- O vacancy in the interfacial region of orthorhombic Hf0.5Zr0.5O2(100) on amorphous SiO2, 5.9 Å into the orthorhombic Hf0.5Zr0.5O2 from interface 1, total charge +2, reaction: H in the O vacancy + H on a nearby anion → the vacancy + H2: DFT-HSE06 (remark: one path at one site in one model; not checked against measurements) reverse barrier 0.11 eV
- adsorbate-free m-HfO2(001), etch step Cl2(g) → Cl (on 1 Hf and 1 O) + Cl (on 2 Hf), with the surface's Hf-O formed, and Hf-O parted (Cl2 breaking its Cl-Cl bond), 1.06 nm^2 surface supercell: rev-vdW-DF2//r²SCAN+rVV10 (remark: not checked against measurements; a barrierless path may exist; a higher saddle may lie on the way; the saddle covers only a later part of the step; the saddle covers only part of the step; the saddle may be that of another motion; the surface is metastable, as it has a lower form) reverse barrier 0.39 eV
- NH2/NH-terminated β-Si3N4(0001) (6.0 and 6.0 nm⁻², respectively), etch step (*N)2Si(OH)2 + H2O(g) + NH3(g) → (*N)Si(OH)3 + *NH + NH3(g) (H2O breaking the Si-N back bond, with NH3 as the proton's relay; once the site has reacted with 1 H2O; the site also has a dative bond to *NH2), 1.50 nm^2 surface supercell: r²SCAN+rVV10 (remark: this method missed its lab check on barriers; a barrierless path may exist; a higher saddle may lie on the way; a lower path may exist; other bonds change too; the saddle covers only a later part of the step; the saddle covers only part of the step) reverse barrier (from the adsorbed products) 3.57 eV
- a Si dangling bond (backed by three C) near the interface of SiO2 on the polar faces of 4H-SiC, 0.8 Å into the 4H-SiC from interface 1, the Si face, (0001), of 4H-SiC against SiO2, total charge 0, reaction: Si-H + H′2 → Si-H′ + HH′: HISS (remark: one path at one site in one model; an end point may not be fully relaxed; the products have a lower arrangement; the same calculation in HSE06 missed its lab check) reverse barrier 2.90 eV
- pristine β-Ga2O3(010), etch step *GaF + HF(g) → *GaF-F + H (on 1 O), where F is shared with Ga (HF splitting its H-F bond; once the site has reacted with 1 HF), supercell cross-section 1.37 nm²: HSE06-D3(BJ)//r²SCAN+rVV10 (remark: not checked against measurements; a barrierless path may exist; a higher saddle may lie on the way; a lower path may exist; a surface atom is also pulled from its site; the molecule first splits at other atoms; the saddle covers only a later part of the step; the saddle covers only part of the step; the surface is metastable, as it has a lower form) reverse barrier 0.17 eV
- O vacancy near the interface of SiO2 on Si0.5Ge0.5(001) at the in-plane lattice constant of Si, 0.9 Å into the Si0.5Ge0.5 from interface 1, total charge 0, reaction: Si-Si + HF → Si-F + H-Si: RPBE (remark: one path at one site in one model; not checked against measurements) reverse barrier 2.05 eV
- amorphous SiO2 with 4.1 OH per nm², reaction O-H* + SiH(NMe2)3 → O-SiH(NMe2)2* + HNMe2 (first ligand exchange), 1.45 nm² cell: ωB97M-V//r²SCAN+rVV10 (remark: r2SCAN+rVV10 missed its lab check on barriers; a higher saddle may lie on the way; a lower path may exist; one patch of a glass that a learned potential made; the saddle covers only a later part of the step; the saddle covers only part of the step) reverse barrier (from the adsorbed products) 0.61 eV
- hydroxylated monoclinic ZrO2(-111) with 2.3 terminal OH, 2.3 bridging OH and 2.3 H2O per nm², reaction O-H* + Hf(NEtMe)4 → O-Hf(NEtMe)3* + HNEtMe (first ligand exchange), periodic surface cell, 1.33 nm²: ωB97M-V//r²SCAN+rVV10 (remark: r2SCAN+rVV10 missed its lab check on barriers; a higher saddle may lie on the way; the saddle covers only a later part of the step; the saddle covers only part of the step) reverse barrier (from the adsorbed products) 0.81 eV
- NH2- and H-covered (10-10) face of GaN (one NH2 on each topmost gallium, one H on each topmost nitrogen), etch step *NH + HBr(g) → Br (held as an anion, near the surface but with no covalent bond to it) + *NH-H (HBr splitting its H-Br bond), supercell cross-section 0.99 nm²: r²SCAN+rVV10 (remark: not checked against measurements; a barrierless path may exist; a higher saddle may lie on the way; a lower path may exist; the saddle covers only a later part of the step; the saddle covers only part of the step; the saddle may be that of another motion) reverse barrier (from an intermediate) 2.25 eV
- an O vacancy near the interface of GeO2 on Ge(001), 2.1 Å into the amorphous GeO2 from interface 1, total charge +1, reaction: Ge-H-Ge → Ge-Ge + H on a nearby anion: DFT-HSE06 (remark: one path at one site in one model; the products have a lower arrangement; not checked against measurements) reverse barrier 2.49 eV, reaction energy (final less initial state) -1.14 eV
- Si0.5Ge0.5(100)-(2×1), with one F on each dimer atom, etch step (*Ge)(*GeF)(*Si)SiF + F(g) → (*Ge)(*GeF)SiF2 + *Si• (F• breaking the Si-Si back bond), at a site where one Si atom starts bonded to F at 1.59, Si at 2.36, Ge at 2.39, Ge at 2.47 Å, 1.22 nm² cell: RPBE//r²SCAN+rVV10 (remark: r2SCAN+rVV10 missed its lab check on barriers; a barrierless path may exist; a structure isn't fully relaxed; its electronic state is in doubt; one random arrangement of the alloy; semilocal DFT tends to lower or remove radicals' barriers; the etchant has already bound at the start; the saddle covers only part of the step; the saddle may be that of another motion) reverse barrier 0.81 eV
- LaF3(0001), ligand transfer F* + SiF2Cl2 → Cl* + SiF3Cl, which hands Cl to a top La atom (originally bonded to 9 F), 1.33 nm² cell: rev-vdW-DF2//r²SCAN+rVV10 (remark: r2SCAN+rVV10 missed its lab check on barriers; a higher saddle may lie on the way; other bonds change too; the saddle covers only part of the step) reverse barrier (from the adsorbed products) 0.75 eV
- near-interface trivalent silicon (two Si back bonds, one O back bond), SiO2 on Si(001), 1.2 Å into the Si from interface 1, total charge 0, reaction: Si-H → bare Si + H on a nearby anion: HISS (remark: one path at one site in one model; the products have a lower arrangement; the same calculation in HSE06 missed its lab check) reverse barrier 0.52 eV, reaction energy (final less initial state) 2.90 eV
- hydrogen-terminated silicon (111) with one Si-H bond per top-layer atom, etch step (*Si)SiI3 + I2(g) → *SiI + SiI4(g) (I2 breaking the last Si-Si back bond; once the site has reacted with 2 HI), supercell cross-section 1.15 nm²: RPBE//r²SCAN+rVV10 (remark: r2SCAN+rVV10 missed its lab check on barriers; a higher saddle may lie on the way; a lower path may exist; may include the relief of strain in an etched pit; other bonds change too; the etchant has already bound at the start; the saddle covers only part of the step; the saddle may be that of another motion) reverse barrier (from the adsorbed products) 3.07 eV
- Ga DB (As_2O back-bonded) near Al2O3/In0.5Ga0.5As(001) with cation termination, 0.5 Å into the In0.5Ga0.5As from interface 2, the lower cation-terminated (001) face of In0.5Ga0.5As against Al2O3, total charge 0, reaction: Ga-H → bare Ga + H on a nearby anion: DFT-HSE06 (remark: one path at one site in one model; the products have a lower arrangement; not checked against measurements) reverse barrier 0.34 eV, reaction energy (final less initial state) 0.85 eV
- O vacancy near the SiO2/polar-Al0.25Ga0.75N interfaces, 3.0 Å into the amorphous SiO2 from interface 1, the metal face, (0001), of Al0.25Ga0.75N against SiO2, total charge 0, reaction: Si-Si + H2O → Si-OH + H-Si: HISS (remark: one path at one site in one model; may include a change elsewhere in the stack; more than one step, with one saddle converged; not checked against measurements) reverse barrier 3.01 eV
- near-interface trivalent silicon (two Si back bonds, one O back bond), Al2O3 on Si(001), 0.6 Å into the Si from interface 2, the lower (001) face of Si against Al2O3, total charge 0, reaction: Si• + NH3 → Si-NH2 + H: LC-ωPBE (remark: one path at one site in one model; the bonds that change differ from those named; the released atom ends up bonded, not free; not checked against measurements) reverse barrier 1.21 eV
- adsorbate-free InP(110), reaction CBr4(g) → CBr3* + Br* (dissociative adsorption; CBr3 goes to the P atom and Br to the In atom) at two top atoms that face each other across a trough (bare In and bare P), periodic surface cell, 1.47 nm²: r²SCAN+rVV10 (remark: this method missed its lab check on barriers; other bonds change too) reverse barrier 1.89 eV